r2SCAN+rVV10 run on a free-standing (011) film of 8 cation layers cut from monoclinic (P21/c) Hf0.5Zr0.5O2, Hf and Zr in alternate planes, at +3% biaxial strain, bare (remark: this method missed its lab check) finished: interlayer relaxation between cation layers 7 and 8 relative to the bulk (numbered from the surface with the higher vacuum level) = -22.6 %